Calculated properties

ZnPo (P63mc) by DFT-r2SCAN -> optical dielectric constant calculated with r2SCAN 11.65
SrCaAs2 (P6_3/mmc) by DFT-r2SCAN -> heat of formation -1.30 eV/atom